With LAK on r²SCAN geometries, we obtain for an O atom (bonded to 2 Ga and 1 Zn; 3.97 Å from the defect) at interstitial H (charge -1; as H on metal; nearest metals Zn at 1.6 Å, Zn at 1.7 Å, Zn at 2.4 Å, Zn at 2.8 Å and Ga at 3.5 Å) in a-GaZnO (Ga:Zn = 2:1) (remark: such values missed their lab check; a learned potential made the glass; usually not the lowest form at this charge; includes a lasting rearrangement of the glass) a NQCC C_Q for ¹⁷O of 4.85 MHz.
With LAK on r²SCAN geometries, we obtain for an O atom (bonded to 2 In and 2 Ga; 3.68 Å from the defect) at an O vacancy holding one H (charge -1; as H on metal; the missing O was bonded to 1 In and 2 Ga; nearest metals Ga at 1.4 Å, In at 1.9 Å, Ga at 2.1 Å, In at 3.4 Å and Ga at 3.5 Å) in a-InGaZnO (In:Ga:Zn = 1:4:1) (remark: such values missed their lab check; a learned potential made the glass; metals trap two of the electrons, and in HSE06 such forms are almost never as stable as charge +1) a NQCC C_Q for ¹⁷O of 2.74 MHz.
Calculations on an O atom (bonded to 4 Zn; 2.72 Å from the defect) at interstitial H (charge -1; as H on metal; nearest metals Zn at 1.7 Å, Zn at 1.7 Å, Zn at 2.6 Å, Zn at 2.6 Å and Zn at 2.7 Å) in amorphous In-Zn oxide (In:Zn = 1:3) with HSE06 on r²SCAN geometries (remark: such values missed their lab check; a learned potential made the glass; usually not the lowest form at this charge; the sign means little, as η is near 1) yield a NQCC C_Q for ¹⁷O of -2.35 MHz.
Calculations on an O atom (bonded to 3 In; 3.12 Å from the defect) at an O vacancy (charge 0; the missing O was bonded to 2 In and 1 Ga; nearest metals In at 1.7 Å, In at 1.9 Å, Ga at 2.3 Å, In at 3.3 Å and In at 3.7 Å) in a-InGaZnO (In:Ga:Zn = 3:1:2) with LAK on r²SCAN geometries (remark: such values missed their lab check; a learned potential made the glass; it may ionize in a larger cell) yield a NQCC C_Q for ¹⁷O of 5.69 MHz.
Calculations on an O atom (bonded to 3 In and 1 Zn; 2.97 Å from the defect) at an O vacancy (charge 0; the missing O was bonded to 1 In, 1 Ga and 1 Zn; nearest metals Ga at 1.6 Å, In at 1.8 Å, Zn at 1.9 Å, Zn at 3.1 Å and Zn at 3.1 Å) in low-density amorphous InGaZnO₄ (5.53 g/cm³) with LAK on r²SCAN geometries (remark: such values missed their lab check; a learned potential made the glass; includes a lasting rearrangement of the glass) yield a NQCC C_Q for ¹⁷O of 2.63 MHz.
Calculations on an O atom (bonded to 1 In and 3 Zn; 3.68 Å from the defect) at an O vacancy holding one H (charge -1; as H on metal; the missing O was bonded to 1 In, 1 Ga and 2 Zn; nearest metals Ga at 1.9 Å, Zn at 2.0 Å, Zn at 2.3 Å, In at 2.9 Å and Zn at 3.5 Å) in amorphous In-Ga-Zn oxide (In:Ga:Zn = 1:3:6) with DFT (r2SCAN) (remark: such values missed their lab check; a learned potential made the glass; it may ionize in a larger cell; metals trap two of the electrons, and in HSE06 such forms are almost never as stable as charge +1) yield a NQCC C_Q for ¹⁷O of -2.52 MHz and an EFG asymmetry parameter η of 0.55.
With LAK on r²SCAN geometries, we obtain for an O atom (bonded to 4 Zn; 3.44 Å from the defect) at interstitial H (charge -1; as H on metal; nearest metals Zn at 1.6 Å, Zn at 1.9 Å, Zn at 2.6 Å, Ga at 2.8 Å and Zn at 3.2 Å) in a-InGaZnO (In:Ga:Zn = 1:1:2) (remark: such values missed their lab check; a learned potential made the glass; usually not the lowest form at this charge) a NQCC C_Q for ¹⁷O of -2.16 MHz.
With HSE06 on r²SCAN geometries, we obtain for an O atom (bonded to 1 In, 1 Ga and 2 Zn; 3.67 Å from the defect) at an O vacancy (charge +2; the missing O was bonded to 1 Ga and 3 Zn; nearest metals Zn at 2.2 Å, Zn at 2.4 Å, Ga at 2.4 Å, Zn at 2.6 Å and Ga at 3.1 Å) in a-InGaZnO (In:Ga:Zn = 1:1:4) (remark: such values missed their lab check; a learned potential made the glass) a NQCC C_Q for ¹⁷O of -4.36 MHz.
Calculations on an O atom (bonded to 1 In and 3 Zn at 1.98 to 2.12 Å) in amorphous In-Ga-Zn oxide (In:Ga:Zn = 5:1:6) (defect-free, quenched sample 4) with LAK on r²SCAN geometries (remark: such values missed their lab check; a learned potential made the glass) yield a NQCC C_Q for ¹⁷O of 2.80 MHz.
With r²SCAN with semicore states, we obtain for an O atom (bonded to 1 In and 2 Ga at 1.82 to 2.13 Å) in a-InGaZnO (In:Ga:Zn = 1:2:1) (defect-free, quenched sample 2) (remark: such values missed their lab check; a learned potential made the glass) a NQCC C_Q for ¹⁷O of 4.85 MHz.
Calculations on an O atom (bonded to 2 In and 1 Zn; 2.09 Å from the defect) at interstitial H (charge -1; as a hydroxyl; nearest metals Zn at 2.5 Å, Zn at 2.5 Å, Zn at 2.6 Å, In at 2.7 Å and In at 2.7 Å) in amorphous In-Ga-Zn oxide (In:Ga:Zn = 2:1:3) with LAK on r²SCAN geometries (remark: such values missed their lab check; a learned potential made the glass; metals trap two of the electrons, and in HSE06 such forms are almost never as stable as charge +1; includes a lasting rearrangement of the glass) yield a NQCC C_Q for ¹⁷O of -5.63 MHz.
With LAK on r²SCAN geometries, we obtain for an O atom (bonded to 3 In; 2.89 Å from the defect) at interstitial H (charge -1; as H on metal; nearest metals In at 1.8 Å, In at 2.0 Å, In at 2.8 Å, In at 3.2 Å and In at 3.3 Å) in amorphous In2O3 (remark: such values missed their lab check; a learned potential made the glass; usually not the lowest form at this charge) a NQCC C_Q for ¹⁷O of 4.86 MHz.
With DFT (r2SCAN), we obtain for an O atom (bonded to 4 Zn; 3.01 Å from the defect) at an O vacancy holding one H (charge -1; as H on metal; the missing O was bonded to 4 Zn; nearest metals Zn at 1.6 Å, Zn at 1.8 Å, Zn at 1.9 Å, Zn at 2.1 Å and Zn at 2.9 Å) in a-GaZnO (Ga:Zn = 1:2) (remark: such values missed their lab check; a learned potential made the glass; it may ionize in a larger cell; metals trap two of the electrons, and in HSE06 such forms are almost never as stable as charge +1) a NQCC C_Q for ¹⁷O of -2.53 MHz and an EFG asymmetry parameter η of 0.45.
Calculations on an O atom (bonded to 2 In and 1 Zn at 1.97 to 2.13 Å) in a-InGaZnO (In:Ga:Zn = 5:1:3) (defect-free, quenched sample 3) with r²SCAN with semicore states (remark: such values missed their lab check; a learned potential made the glass) yield a NQCC C_Q for ¹⁷O of 2.95 MHz.
With DFT (r2SCAN), we obtain for an O atom (bonded to 3 In and 1 Zn; 2.79 Å from the defect) at an O vacancy holding one H (charge -1; as H on metal; the missing O was bonded to 1 In, 1 Ga and 2 Zn; nearest metals In at 1.4 Å, In at 2.1 Å, In at 2.1 Å, Zn at 3.0 Å and Ga at 3.4 Å) in a-InGaZnO (In:Ga:Zn = 4:2:3) (remark: such values missed their lab check; a learned potential made the glass; metals trap two of the electrons, and in HSE06 such forms are almost never as stable as charge +1) a NQCC C_Q for ¹⁷O of 3.88 MHz and an EFG asymmetry parameter η of 0.47.
Calculations on an O atom (bonded to 2 In and 1 Ga; 2.60 Å from the defect) at an O vacancy holding one H (charge +1; as H on metal; the missing O was bonded to 2 In and 2 Ga; nearest metals In at 2.2 Å, Ga at 2.4 Å, Ga at 2.4 Å, In at 2.8 Å and Ga at 3.4 Å) in a-InGaO (In:Ga = 1:1) with LAK on r²SCAN geometries (remark: such values missed their lab check; a learned potential made the glass) yield a NQCC C_Q for ¹⁷O of 5.27 MHz.